With r²SCAN, we obtain for a sheet of SnGeS$_{2}$Se$_{2}$ (P2$_{1}$/m) (3 layers) (remark: doubtful) an electron effective mass of 0.31 m_e. Calculations on Cd$_{3}$PbS$_{4}$ (Cm) with N12 yield an electron effective mass of 0.49 m_e. With PBEsol, we obtain for Hg2SiS4 (I-42m) an electron effective mass of 0.19 m_e. Calculations on WTi$_{2}$CaO$_{8}$ (C2/m) with HISS (remark: doubtful) yield an electron effective mass of 1.18 m_e. Calculations on a sheet of 4H-cadmium dibromide (2 layers) with HSE12s yield an electron effective mass of 0.32 m_e. With BLYP+D3(BJ), we obtain for CsMgBi (P4/nmm) an electron effective mass of 0.13 m_e. Calculations on a sheet of CdSnSCl2 (Cmcm) (2 layers) with r2SCAN+rVV10 yield an electron effective mass of 0.51 m_e. Calculations on Al$_{2}$In$_{2}$BAs$_{4}$P (Cm) with r²SCAN yield an electron effective mass of 0.38 m_e. With r2SCAN+D3(BJ), we obtain for a sheet of Al$_{2}$S$_{2}$Se (C2/m) (1 layer) an electron effective mass of 0.74 m_e. With vdW-DF, we obtain for AgYCa$_{2}$Se$_{4}$ (P2/m) an electron effective mass of 0.50 m_e. With LDA, we obtain for CaBaB$_{4}$F$_{16}$ (C2/m) an electron effective mass of 1.44 m_e. With LDA, we obtain for ordered Al$_{2}$Se$_{0.5}$S$_{2.5}$ (Cm) an electron effective mass of 0.53 m_e.